Computed values

compound, space group, system, theory, result
Ir2WTe6, P21/m, -, r2SCAN+rVV10, calculated density 9.78 g/cm3; energy relative to the most stable decomposition products 93 meV atom⁻¹; E_coh per atom 4.46 eV atom⁻¹; D(EF) 0.48 per eV per atom
Al2Ni9Si7Zr9, "P-6m2, hexagonal", -, DFT-r2SCAN, calculated density 6.52 g/cm3; energy relative to the most stable decomposition products 78 meV atom⁻¹; E_coh per atom 5.72 eV atom⁻¹; D(EF) 0.53 per eV per atom
Ga4O3, Pnnm, -, DFT-r2SCAN, calculated density 5.34 g/cm3; energy relative to the most stable decomposition products 261 meV atom⁻¹; E_coh per atom 4.09 eV atom⁻¹; D(EF) 0.04 per eV per atom
MnCu4C2S2, P1, -, r2SCAN+rVV10, calculated density 5.20 g/cm3; energy relative to the most stable decomposition products 74 meV atom⁻¹; E_coh per atom 4.86 eV atom⁻¹; D(EF) 0.18 per eV per atom
Ga2Ge2Ta, "Pmma, orthorhombic", -, DFT-r2SCAN, calculated density 8.55 g/cm3; energy relative to the most stable decomposition products 54 meV atom⁻¹; E_coh per atom 4.38 eV atom⁻¹; D(EF) 0.19 per eV per atom
Cu5Cr2TiO8, C2/m, -, r2SCAN+U, calculated density 5.47 g/cm3; energy relative to the most stable decomposition products 47 meV atom⁻¹
O6TiVZr, "C2, monoclinic", -, r2SCAN+U, calculated density 4.81 g/cm3; energy relative to the most stable decomposition products 49 meV atom⁻¹
AgNbS2, P21/m, no spin, r2SCAN+rVV10, calculated density 5.69 g/cm3; E_coh per atom 4.90 eV atom⁻¹; D(EF) 0.056 per eV per atom
BFeSe3, "C2/m, monoclinic", -, r2SCAN+rVV10, calculated density 5.51 g/cm3; energy relative to the most stable decomposition products 119 meV atom⁻¹; E_coh per atom 4.05 eV atom⁻¹; D(EF) 0.25 per eV per atom
Li2MoO6Tc, "R3, rhombohedral", -, r2SCAN+U, calculated density 5.03 g/cm3; energy relative to the most stable decomposition products 73 meV atom⁻¹
CaS4Zn3, "Cmc21, orthorhombic", -, DFT-r2SCAN, calculated density 3.67 g/cm3; energy relative to the most stable decomposition products 83 meV atom⁻¹; E_coh per atom 3.56 eV atom⁻¹
Mg2V3S5, C2/c, -, DFT-r2SCAN, calculated density 3.63 g/cm3; energy relative to the most stable decomposition products 38 meV atom⁻¹; E_coh per atom 4.64 eV atom⁻¹
La4NiSb5, P4/nmm, -, r2SCAN+rVV10, calculated density 6.63 g/cm3; energy relative to the most stable decomposition products 39 meV atom⁻¹; E_coh per atom 4.81 eV atom⁻¹; D(EF) 0.26 per eV per atom
NaNi3O12Sr6, "R32, rhombohedral", -, DFT-r2SCAN, calculated density 5.35 g/cm3; energy relative to the most stable decomposition products 7 meV atom⁻¹; E_coh per atom 4.94 eV atom⁻¹
B18C3Tm, "Imm2, orthorhombic", -, DFT-r2SCAN, calculated density 3.94 g/cm3; energy relative to the most stable decomposition products 56 meV atom⁻¹
InO5RhTi, "P21/c, monoclinic", -, DFT-r2SCAN, calculated density 6.39 g/cm3; energy relative to the most stable decomposition products 83 meV atom⁻¹; E_coh per atom 5.36 eV atom⁻¹
AlNi4PSe4, "P4/n, tetragonal", -, r2SCAN+rVV10, calculated density 5.37 g/cm3; energy relative to the most stable decomposition products 218 meV atom⁻¹; E_coh per atom 4.13 eV atom⁻¹
As2NiS4, "P-1, triclinic", -, r2SCAN+rVV10, calculated density 3.61 g/cm3; energy relative to the most stable decomposition products 61 meV atom⁻¹; E_coh per atom 3.56 eV atom⁻¹
AsNaSr, "P4/nmm, tetragonal", -, DFT-r2SCAN, calculated density 3.75 g/cm3; energy relative to the most stable decomposition products 26 meV atom⁻¹; E_coh per atom 2.96 eV atom⁻¹
CaY2HfSe6, Cmcm, -, DFT-r2SCAN, calculated density 4.95 g/cm3; energy relative to the most stable decomposition products 31 meV atom⁻¹; E_coh per atom 5.18 eV atom⁻¹
ClO6RuY, "P2/m, monoclinic", -, r2SCAN+rVV10, calculated density 3.48 g/cm3; energy relative to the most stable decomposition products 214 meV atom⁻¹; E_coh per atom 4.66 eV atom⁻¹; D(EF) 0.26 per eV per atom
Fe2O11Si4, "P-1, triclinic", -, r2SCAN+U+rVV10, calculated density 2.86 g/cm3; energy relative to the most stable decomposition products 84 meV atom⁻¹
AuCAs, P2/m, -, r2SCAN+rVV10, calculated density 9.61 g/cm3; energy relative to the most stable decomposition products 44 meV atom⁻¹; E_coh per atom 4.83 eV atom⁻¹; D(EF) 0.20 per eV per atom
AlNaTe2, "C2/c, monoclinic", -, DFT-r2SCAN, calculated density 4.04 g/cm3; E_coh per atom 3.14 eV atom⁻¹
MgSO3·5H2O, P1, -, r2SCAN+rVV10, calculated density 1.99 g/cm3; energy relative to the most stable decomposition products 30 meV atom⁻¹; E_coh per atom 3.88 eV atom⁻¹
Y2ZnRuO6, P21/c, -, DFT-r2SCAN, calculated density 6.38 g/cm3; energy relative to the most stable decomposition products 44 meV atom⁻¹; E_coh per atom 5.91 eV atom⁻¹
FeK4Te3, "C2/m, monoclinic", -, DFT-r2SCAN, calculated density 2.85 g/cm3; energy relative to the most stable decomposition products 141 meV atom⁻¹; E_coh per atom 2.72 eV atom⁻¹
BCo6, "Pbcm, orthorhombic", -, DFT-r2SCAN, calculated density 8.71 g/cm3; energy relative to the most stable decomposition products 67 meV atom⁻¹; E_coh per atom 4.95 eV atom⁻¹; D(EF) 0.74 per eV per atom
Ti2SnO6, P2/c, -, r2SCAN+rVV10, calculated density 5.34 g/cm3; E_coh per atom 6.26 eV atom⁻¹
Sc2C, P-3m1, -, DFT-r2SCAN, calculated density 3.13 g/cm3; energy relative to the most stable decomposition products 26 meV atom⁻¹; E_coh per atom 5.78 eV atom⁻¹; D(EF) 0.44 per eV per atom
Zr2WN4, P-3c1, -, DFT-r2SCAN, calculated density 8.22 g/cm3; E_coh per atom 6.82 eV atom⁻¹
BaCoTe3, "P21/c, monoclinic", -, DFT-r2SCAN, calculated density 6.11 g/cm3; energy relative to the most stable decomposition products 87 meV atom⁻¹; E_coh per atom 3.58 eV atom⁻¹; D(EF) 0.38 per eV per atom